Calculated properties

Q: What does DFT-r2SCAN give for AgY₆Li [P6̄m2, No. 187]?
A: The DOS within ~0.2 eV of EF is 1.259 states/eV per atom.

Q: What does DFT-PBEsol give for InAuAsCl [R3m, No. 160]?
A: The density is 6.280 g/cm³, the avg. NN distance rNN is 2.451 Å, the lattice parameter a is 4.300 Å, the c-axis lattice parameter is 20.91 Å and the ⟨d⟩ from the Au site to its 4 NNs is 2.713 Å.

Task: estimate the DFT-PBE result for Co₇Ta₄Ge₆ [Im3̄m, No. 229].
Answer: density 11.31 g/cm³, avg. NN distance rNN 2.489 Å, lattice parameter a 7.729 Å and ⟨d⟩ from the Ta site to its 12 NNs 2.754 Å

Q: What does DFT-PBE give for ZnBeCd₃SeTe₄ [C222, No. 21]?
A: The harmonic mean of the directional hole effective masses is 0.203 m0.

Q: What does DFT-PBEsol give for Na₃AsS₄ [P4̄2₁c, No. 114] (constrained to the Na₃AsSe₄ lattice)?
A: The harmonic mean of the directional hole effective masses is 1.234 m0.

Q: What does PBE+D3(BJ) give for 2H-TaS₂ (under an applied pressure of 6 GPa)?
A: The lattice parameter a is 3.246 Å, the c-axis lattice parameter is 11.38 Å, the density is 7.834 g/cm³, the avg. NN distance rNN is 2.444 Å, the shortest Ta–neighbor distance in the first coordination shell is 2.444 Å and the longest Ta–neighbour distance in the first coordination sphere is 2.444 Å.
When TaS2 (hexagonal, P63/mmc) at ambient pressure is measured, the density is 6.86 g/cm³. When TaS2 (hexagonal, two-layer, P63/mmc) at ambient pressure is measured, a = 3.31, c = 12.1 Å.

Task: estimate the DFT-PBE result for WZrN₂ [R3̄m, No. 166].
Answer: DOS within ~0.2 eV of EF 0.473 states/eV per atom and ⟨vF⟩ 5.982 10⁵ m/s

Task: estimate the DFT (LDA) result for MoSTe [P3̄m1, No. 164] (-0.8% equibiaxial strain in (0001)).
Answer: volume per atom 20.4 Å3/atom

Q: What does PET-OMAD-S (machine-learned potential) give for WTi₃Si₈ [Amm2, No. 38] (uniaxial ε_[100] = +2%, ε⊥ = 0)?
A: The strain energy is 4.331 meV atom⁻¹ and the uniaxial stress σ (positive in tension) is 4.886 GPa.

Q: What does WC give for In2ClBr [R-3m]?
A: The B0 is 24 GPa.

Task: estimate the DFT (LDA) result for a two-dimensional crystal of ReWS₄ (ΔL/L0 = +2% along the in-plane direction orthogonal to a shortest lattice vector, other dimensions clamped).
Answer: electron work function 4.67 eV

Q: What does DFT-PBEsol give for PtZrSe₂Te₂ [P2/m, No. 10] (remark: doubtful: it includes the strain energy of another functional's geometry)?
A: The formation enthalpy is -0.64 eV/atom.